Computed values

* the transition state in the aqueous cleavage of the Ge-Si bond of GeH2(SiH3)-SiH3 (a cluster model of SiGe) by HF2⁻ with NH4⁺, 3 further explicit waters, etchant at 1 mol/L, its parts already together, direct path with no adduct; at this point: Ge-F forms, Ge-Si breaks and H transfer: ωB97M-V/SMD//B3LYP-D4 bond order (Wiberg) of the Ge–Si linkage to the departing fragment 0.19, IAO charge on the central Ge atom 0.61 e, q_IAO(leaving Si) -0.03 e, Ge-F Wiberg bond order (forming bond) 0.48
* cubic Nb (space group Im-3m), suspended (110)-oriented film, 3.05 nm in thickness,, 13 atomic layers, 300 K, current along [001]: PBEsol on rescaled r2SCAN geometries (remark: not checked against measurements) width-normalised Sharvin conductance GSh/W 68.3 G₀/nm, ballistic electrical conductance divided by cross-section area 1.75 ×10¹⁵ S/m², Sharvin conductance per unit area relative to the bulk value 0.887, σ/σ_bulk in the constant relaxation time approximation with τ = τ_bulk 0.811
* decomposition of adsorbed SiH2OCH(CH2N(CH3)2)(CH3) to adsorbed 1-dimethylamino-2-propoxide and adsorbed SiH2 on Cu(111), dmap: 1-dimethylamino-2-propoxide: harmonic transition-state theory on r2SCAN+rVV10//rev-vdW-DF2 (remark: the same calculation in rev-vdW-DF2 missed its lab check on barriers) log10 of the forward rate coefficient in s⁻¹ at 200 °C 2.1, log10 of the forward rate coefficient in s⁻¹ at 300 °C 3.9, log10 of the forward rate coefficient in s⁻¹ at 400 °C 5.2, log10 kb (s⁻¹ per site, unit coverages) at 300 °C 7.7
* a-HfO2/a-SiO2 between TiN(001) electrodes with 1.7 extra O atoms per nm², model's only O atom bonded to one Hf and one Si in the amorphous HfO2 in a stack: PBEsol on r2SCAN geometries (remark: atoms' shifts narrowly missed their lab check; one small model of the interface; the shift's zero is unsure by a few tenths of an eV) initial-state O 1s binding-energy shift (relative to the mean line 3 to 5.5 Å from the metal in the amorphous HfO2) -0.04 eV
* an O vacancy near the interface of amorphous Al2O3 on amorphous InGa3Zn2O8, 2.8 Å into the amorphous InGa3Zn2O8 from interface 2, at a site bonded to 3 Ga + 1 Zn: HSE06 (remark: one site in one model) total spin moment in charge state 0 0.00 Bohr magnetons, smallest Ga-Ga interatomic distance across the vacant site (charge state 0) 2.65 angstrom
* monoclinic GaInO4Zn (space group P2/m), Co-on-Ga substitution, with its cations ordered, net spin 4 μB at charge 0 and 3 μB at charge -1: HSE06 (remark: such values missed their lab check) luminescence band width at 0 K for capture of a hole by the defect with charge -1 0.49 eV
* gas-phase EI fragmentation pathway GeOCl2 + e⁻ → GeOCl + Cl⁺ + 2e⁻: B2GP-PLYP-D3(BJ)//ωB97X-D3(BJ) (remark: not checked against measurements) thermochemical onset at 0 K 16.40 eV
* amorphous In-Ga-Zn-O (In:Ga:Zn = 1:1:2), O atom (bonded to 1 In, 1 Ga and 1 Zn; 3.87 Å from the defect) at an O vacancy (charge 0; the missing O was bonded to 2 Ga and 1 Zn; nearest metals Ga at 1.6 Å, Ga at 1.6 Å, Zn at 2.4 Å, Zn at 3.2 Å and Zn at 3.6 Å): r2SCAN (remark: such values missed their lab check; a learned potential made the glass) ¹⁷O QCC (C_Q) 3.58 MHz, quadrupole asymmetry parameter η 0.55
* amorphous oxide of In and Ga in the atomic ratio 3:1, In atom (bonded to 6 O; 2.77 Å from the defect) at interstitial H (charge +1; as a hydroxyl; nearest metals In at 2.4 Å, Ga at 2.7 Å, In at 2.7 Å, In at 2.8 Å and In at 2.9 Å): r2SCAN (remark: not checked against measurements; a learned potential made the glass; without the cell's charged background, about 0.2 eV higher per unit of positive charge; with the core hole its sign may differ) initial-state In 1s binding energy relative to the average for indium in the defect-free film 0.07 eV, ΔEB(In 1s, initial state) with respect to the same site in the defect-free cell 0.39 eV
* gaseous AlCl2(NHMe), name: dichloro(methylamido)aluminium: CCSD(T)//ωB97X-D3(BJ) (remark: not checked against measurements) IE_ad 9.07 eV, electron affinity E(optimized neutral) − E(optimized anion) 0.62 eV, negative-ion vertical detachment energy 1.75 eV
* rutile GeO2 (space group P42/mnm), O monovacancy, in its lowest form at each charge: HSE06 (remark: not checked against measurements) (0/2+) level relative to the valence band maximum 2.64 eV, pressure coefficient of the (+2/0) charge transition level with respect to the valence band edge -4 meV/GPa, ∂(E_CBM − ε(+2/0))/∂P 57 meV/GPa
* O vacancy near the interface of HfO2/SiO2 on the Si(001) substrate, 0.9 Å into the amorphous SiO2 from interface 4, the lower (001) face of Si against SiO2, at a site bonded to 2 Si: r2SCAN (remark: one site in one model; one charge is only metastable; the same calculation in HSE06 missed its lab check) +1/0 CTL with respect to the VBM of Si -1.11 eV
* cubic Ir (space group Fm-3m), in compression along [111], other stresses relaxed: r2SCAN transverse strain along [1-10] at 0.8% compressive strain 0.2 %, transverse strain along [1-10] at 2% compressive strain 0.4 %, transverse strain along [1-10] at 4% compressive strain 1.0 %, transverse strain along [1-10] at 6% compressive strain 1.6 %, transverse strain along [1-10] at 8% compressive strain 2.3 %
* aqueous oxidation of the Si-H bond of Si(NH2)3-H (a cluster model of hydrogen-rich nitride or polysilazane) by H2O2, 3 further explicit waters, etchant at 1 mol/L, multistep oxidation: ωB97M-V/SMD//B3LYP-D4 (remark: this method missed its lab check; probably too high, as this functional overestimates saddles with a long O-O bond) electronic energy of the fifth transition state relative to the separated reactants (H-O forms, Si-H breaks, O-O breaks and H transfer) -33.2 kJ/mol
* gaseous AsCl2(NHtBu)⁻, doublet, anion of: (tert-butylamino)dichloroarsine: ωB97X-D3(BJ) stockholder (Hirshfeld) charge on As 0.15 e, lowest Cl Hirshfeld atomic charge -0.52 e, most positive stockholder (Hirshfeld) charge of any Cl atom -0.38 e, Hirshfeld charge on the tert-butylamido ligand -0.25 e, Hirshfeld spin population ρ_spin(As) 0.75, minimum Hirshfeld atomic spin population ρs(Cl) 0.04
* TS1 structure on the aqueous-phase pathway for Ge–O scission of Ge(OH)3-OGeH3 (a molecular model of GeO2) by the HF2⁻ anion, 3 further explicit waters, etchant at 1 mol/L, associative path; at this point: Ge-F forms: B3LYP-D4/C-PCM interatomic distance r(Ge-O) for the bond to the departing group 1.774 angstrom, magnitude of the imaginary vibrational frequency 118 cm⁻¹, length of the partially formed Ge-F bond 2.371 angstrom, attack angle relative to the bond to the leaving group 81 deg